La₄SbPTe₂ in P2/m, monoclinic was studied in r2SCAN+rVV10, where its plasma frequency equals 3.21 eV, its root-mean-square Fermi velocity equals 5.33 ×10⁵ m/s, its λ × ρ_0 equals 26.7 ×10⁻¹⁶ Ω m², its lowest plasma frequency ω_p equals 3.02 eV, its largest principal plasma frequency equals 3.31 eV and its ρ × λ (best axis) equals 25.4 ×10⁻¹⁶ Ω m².
Within DFT (r2SCAN), HoCr₄Al₈ in I4/mmm, tetragonal is found to have a plasma frequency of 2.14 eV, a root-mean-square Fermi velocity of 3.23 ×10⁵ m/s, a λ × ρ_0 of 36.6 ×10⁻¹⁶ Ω m², a lowest plasma frequency ω_p of 1.56 eV, a largest principal plasma frequency of 2.38 eV and a ρ × λ (best axis) of 30.3 ×10⁻¹⁶ Ω m².
Within DFT (r2SCAN), Zr₆AgTe₂ in P6̄2m, hexagonal is found to have a plasma frequency of 2.05 eV, a root-mean-square Fermi velocity of 2.53 ×10⁵ m/s, a λ × ρ_0 of 33.2 ×10⁻¹⁶ Ω m², a lowest plasma frequency ω_p of 1.07 eV, a largest principal plasma frequency of 3.21 eV and a ρ × λ (best axis) of 14.7 ×10⁻¹⁶ Ω m².
Li4Ag4Al in I4/mmm was studied in DFT (r2SCAN), where its plasma frequency equals 6.06 eV, its root-mean-square Fermi velocity equals 8.68 ×10⁵ m/s, its λ × ρ_0 equals 12.3 ×10⁻¹⁶ Ω m², its lowest plasma frequency ω_p equals 5.92 eV, its largest principal plasma frequency equals 6.34 eV and its ρ × λ (best axis) equals 10.5 ×10⁻¹⁶ Ω m².
SrRh₂InSi in P4/nmm, tetragonal was studied in DFT (r2SCAN), where its plasma frequency equals 4.21 eV, its root-mean-square Fermi velocity equals 5.83 ×10⁵ m/s, its λ × ρ_0 equals 17.5 ×10⁻¹⁶ Ω m², its lowest plasma frequency ω_p equals 4.13 eV, its largest principal plasma frequency equals 4.25 eV and its ρ × λ (best axis) equals 15.9 ×10⁻¹⁶ Ω m².
InZrS2 in R3m was studied in DFT (r2SCAN), where its plasma frequency equals 3.65 eV, its root-mean-square Fermi velocity equals 4.83 ×10⁵ m/s, its λ × ρ_0 equals 19.4 ×10⁻¹⁶ Ω m², its lowest plasma frequency ω_p equals 1.68 eV, its largest principal plasma frequency equals 4.31 eV and its ρ × λ (best axis) equals 14.0 ×10⁻¹⁶ Ω m².
Ag3TcBr2F6 in C2/m was studied in DFT (r2SCAN), where its plasma frequency equals 1.18 eV, its root-mean-square Fermi velocity equals 1.35 ×10⁵ m/s, its λ × ρ_0 equals 54.5 ×10⁻¹⁶ Ω m², its lowest plasma frequency ω_p equals 0.69 eV, its largest principal plasma frequency equals 1.51 eV and its ρ × λ (best axis) equals 37.5 ×10⁻¹⁶ Ω m².
FrHgF5 in Imma was studied in DFT (r2SCAN), where its plasma frequency equals 0.80 eV, its root-mean-square Fermi velocity equals 1.12 ×10⁵ m/s, its λ × ρ_0 equals 95.2 ×10⁻¹⁶ Ω m², its lowest plasma frequency ω_p equals 0.52 eV, its largest principal plasma frequency equals 1.16 eV and its ρ × λ (best axis) equals 50.2 ×10⁻¹⁶ Ω m².
Within DFT (r2SCAN), Sc₄MnAg₃ in P4/mmm, tetragonal is found to have a plasma frequency of 3.80 eV, a root-mean-square Fermi velocity of 3.62 ×10⁵ m/s, a λ × ρ_0 of 13.6 ×10⁻¹⁶ Ω m², a lowest plasma frequency ω_p of 1.79 eV, a largest principal plasma frequency of 4.48 eV and a ρ × λ (best axis) of 10.0 ×10⁻¹⁶ Ω m².
CaMg₉Zn₂ in I4₁/amd, tetragonal was studied in DFT (r2SCAN), where its plasma frequency equals 3.40 eV, its root-mean-square Fermi velocity equals 5.43 ×10⁵ m/s, its λ × ρ_0 equals 25.5 ×10⁻¹⁶ Ω m², its lowest plasma frequency ω_p equals 3.08 eV, its largest principal plasma frequency equals 3.55 eV and its ρ × λ (best axis) equals 24.7 ×10⁻¹⁶ Ω m².
La₂PdTe in Cmcm, orthorhombic was studied in r2SCAN+rVV10, where its plasma frequency equals 2.35 eV, its root-mean-square Fermi velocity equals 3.05 ×10⁵ m/s, its λ × ρ_0 equals 29.7 ×10⁻¹⁶ Ω m², its lowest plasma frequency ω_p equals 1.51 eV, its largest principal plasma frequency equals 2.73 eV and its ρ × λ (best axis) equals 23.0 ×10⁻¹⁶ Ω m².
MgHfZnGa in Pmmm was studied in DFT (r2SCAN), where its plasma frequency equals 4.92 eV, its root-mean-square Fermi velocity equals 7.27 ×10⁵ m/s, its λ × ρ_0 equals 15.9 ×10⁻¹⁶ Ω m², its lowest plasma frequency ω_p equals 4.37 eV, its largest principal plasma frequency equals 5.46 eV and its ρ × λ (best axis) equals 13.1 ×10⁻¹⁶ Ω m².
Within r2SCAN+U, Ba₃Mn₂ScO₉ in P6₃/mmc, hexagonal is found to have a plasma frequency of 0.87 eV, a root-mean-square Fermi velocity of 1.04 ×10⁵ m/s, a λ × ρ_0 of 72.8 ×10⁻¹⁶ Ω m², a lowest plasma frequency ω_p of 0.86 eV, a largest principal plasma frequency of 0.88 eV and a ρ × λ (best axis) of 72.6 ×10⁻¹⁶ Ω m².
Within DFT (r2SCAN), ZrWSi in Pnma, orthorhombic is found to have a plasma frequency of 3.16 eV, a root-mean-square Fermi velocity of 4.15 ×10⁵ m/s, a λ × ρ_0 of 21.8 ×10⁻¹⁶ Ω m², a lowest plasma frequency ω_p of 2.70 eV, a largest principal plasma frequency of 3.59 eV and a ρ × λ (best axis) of 17.0 ×10⁻¹⁶ Ω m².
Co₄GeN in C2/c, monoclinic was studied in DFT (r2SCAN), where its plasma frequency equals 1.88 eV, its root-mean-square Fermi velocity equals 1.78 ×10⁵ m/s, its λ × ρ_0 equals 27.0 ×10⁻¹⁶ Ω m², its lowest plasma frequency ω_p equals 1.59 eV, its largest principal plasma frequency equals 2.18 eV and its ρ × λ (best axis) equals 19.6 ×10⁻¹⁶ Ω m².
Within DFT (r2SCAN), Ca₆GaGe₂ in Immm, orthorhombic is found to have a plasma frequency of 2.07 eV, a root-mean-square Fermi velocity of 3.20 ×10⁵ m/s, a λ × ρ_0 of 53.1 ×10⁻¹⁶ Ω m², a lowest plasma frequency ω_p of 1.08 eV, a largest principal plasma frequency of 3.22 eV and a ρ × λ (best axis) of 33.0 ×10⁻¹⁶ Ω m².
Within DFT (r2SCAN), Ni₈IrS₈ in Fm3̄m, cubic is found to have a plasma frequency of 2.45 eV, a root-mean-square Fermi velocity of 2.20 ×10⁵ m/s, a λ × ρ_0 of 20.2 ×10⁻¹⁶ Ω m² and a degree of spin polarization of the current of 14 %.
Within DFT (r2SCAN), MoPd₁₂Al₃ in P4/mmm, tetragonal is found to have a plasma frequency of 3.18 eV, a root-mean-square Fermi velocity of 3.13 ×10⁵ m/s, a λ × ρ_0 of 17.5 ×10⁻¹⁶ Ω m², a lowest plasma frequency ω_p of 2.06 eV, a largest principal plasma frequency of 3.61 eV and a ρ × λ (best axis) of 14.2 ×10⁻¹⁶ Ω m².
MgCoRu₂C in P4/mmm, tetragonal was studied in DFT (r2SCAN), where its plasma frequency equals 3.20 eV, its root-mean-square Fermi velocity equals 2.63 ×10⁵ m/s, its λ × ρ_0 equals 14.1 ×10⁻¹⁶ Ω m², its lowest plasma frequency ω_p equals 2.62 eV, its largest principal plasma frequency equals 3.46 eV and its ρ × λ (best axis) equals 12.4 ×10⁻¹⁶ Ω m².
Within DFT (r2SCAN), LaNiNb₂N₄ in Cmcm, orthorhombic is found to have a plasma frequency of 2.14 eV, a root-mean-square Fermi velocity of 4.47 ×10⁵ m/s, a λ × ρ_0 of 50.6 ×10⁻¹⁶ Ω m², a lowest plasma frequency ω_p of 0.54 eV, a largest principal plasma frequency of 3.60 eV and a ρ × λ (best axis) of 18.6 ×10⁻¹⁶ Ω m².
Within DFT (r2SCAN), Ca₃LaPd₈ in R3m, rhombohedral is found to have a plasma frequency of 2.98 eV, a root-mean-square Fermi velocity of 3.19 ×10⁵ m/s, a λ × ρ_0 of 19.8 ×10⁻¹⁶ Ω m², a lowest plasma frequency ω_p of 2.81 eV, a largest principal plasma frequency of 3.06 eV and a ρ × λ (best axis) of 19.1 ×10⁻¹⁶ Ω m².
Within r2SCAN+U, SrCa₇Mn₇TiO₂₃ in P1, triclinic is found to have a plasma frequency of 1.68 eV, a root-mean-square Fermi velocity of 3.88 ×10⁵ m/s, a λ × ρ_0 of 72.0 ×10⁻¹⁶ Ω m², a lowest plasma frequency ω_p of 1.46 eV, a largest principal plasma frequency of 1.90 eV and a ρ × λ (best axis) of 58.8 ×10⁻¹⁶ Ω m².
Y2MnGa10 in I4/mmm was studied in DFT (r2SCAN), where its plasma frequency equals 3.97 eV, its root-mean-square Fermi velocity equals 6.46 ×10⁵ m/s, its λ × ρ_0 equals 22.9 ×10⁻¹⁶ Ω m², its lowest plasma frequency ω_p equals 3.04 eV, its largest principal plasma frequency equals 4.36 eV and its ρ × λ (best axis) equals 20.5 ×10⁻¹⁶ Ω m².
Ti₂V₃Ru in P6₃/mmc, hexagonal was studied in DFT (r2SCAN), where its plasma frequency equals 2.72 eV, its root-mean-square Fermi velocity equals 2.92 ×10⁵ m/s, its λ × ρ_0 equals 20.9 ×10⁻¹⁶ Ω m², its lowest plasma frequency ω_p equals 2.03 eV, its largest principal plasma frequency equals 3.01 eV and its ρ × λ (best axis) equals 17.6 ×10⁻¹⁶ Ω m².
La₂Pd₄Si₃P in P4mm, tetragonal was studied in DFT (r2SCAN), where its plasma frequency equals 4.59 eV, its root-mean-square Fermi velocity equals 5.85 ×10⁵ m/s, its λ × ρ_0 equals 14.1 ×10⁻¹⁶ Ω m², its lowest plasma frequency ω_p equals 4.13 eV, its largest principal plasma frequency equals 5.41 eV and its ρ × λ (best axis) equals 11.0 ×10⁻¹⁶ Ω m².
Within DFT (r2SCAN), MgCuGa₂ in Cmcm, orthorhombic is found to have a plasma frequency of 6.31 eV, a root-mean-square Fermi velocity of 11.2 ×10⁵ m/s, a λ × ρ_0 of 14.6 ×10⁻¹⁶ Ω m², a lowest plasma frequency ω_p of 5.77 eV, a largest principal plasma frequency of 7.15 eV and a ρ × λ (best axis) of 11.5 ×10⁻¹⁶ Ω m².
LaGe (lanthanum monogermanide) in Pnma, orthorhombic was studied in DFT (r2SCAN), where its plasma frequency equals 2.59 eV, its root-mean-square Fermi velocity equals 3.05 ×10⁵ m/s, its λ × ρ_0 equals 24.4 ×10⁻¹⁶ Ω m², its lowest plasma frequency ω_p equals 2.06 eV, its largest principal plasma frequency equals 3.34 eV and its ρ × λ (best axis) equals 16.1 ×10⁻¹⁶ Ω m².
Within DFT (r2SCAN), CaFe₂Al₉ in P6/mmm, hexagonal is found to have a plasma frequency of 2.59 eV, a root-mean-square Fermi velocity of 5.82 ×10⁵ m/s, a λ × ρ_0 of 45.9 ×10⁻¹⁶ Ω m², a lowest plasma frequency ω_p of 2.33 eV, a largest principal plasma frequency of 3.04 eV and a ρ × λ (best axis) of 29.7 ×10⁻¹⁶ Ω m².
Within DFT (r2SCAN), Sc₂ZrRu in Immm, orthorhombic is found to have a plasma frequency of 3.98 eV, a root-mean-square Fermi velocity of 4.33 ×10⁵ m/s, a λ × ρ_0 of 14.0 ×10⁻¹⁶ Ω m², a lowest plasma frequency ω_p of 3.57 eV, a largest principal plasma frequency of 4.21 eV and a ρ × λ (best axis) of 11.8 ×10⁻¹⁶ Ω m².
Within DFT (r2SCAN), LaPd₈Cu₄ in I4/mmm, tetragonal is found to have a plasma frequency of 3.72 eV, a root-mean-square Fermi velocity of 4.83 ×10⁵ m/s, a λ × ρ_0 of 17.9 ×10⁻¹⁶ Ω m², a lowest plasma frequency ω_p of 3.55 eV, a largest principal plasma frequency of 4.04 eV and a ρ × λ (best axis) of 14.8 ×10⁻¹⁶ Ω m².
Pd₅Cu₂In in I4/mmm, tetragonal was studied in DFT (r2SCAN), where its plasma frequency equals 4.52 eV, its root-mean-square Fermi velocity equals 4.48 ×10⁵ m/s, its λ × ρ_0 equals 12.0 ×10⁻¹⁶ Ω m², its lowest plasma frequency ω_p equals 4.39 eV, its largest principal plasma frequency equals 4.78 eV and its ρ × λ (best axis) equals 12.0 ×10⁻¹⁶ Ω m².
Y₃Au₄Sn₄ in Immm, orthorhombic was studied in DFT (r2SCAN), where its plasma frequency equals 2.82 eV, its root-mean-square Fermi velocity equals 6.20 ×10⁵ m/s, its λ × ρ_0 equals 42.0 ×10⁻¹⁶ Ω m², its lowest plasma frequency ω_p equals 1.96 eV, its largest principal plasma frequency equals 3.95 eV and its ρ × λ (best axis) equals 23.7 ×10⁻¹⁶ Ω m².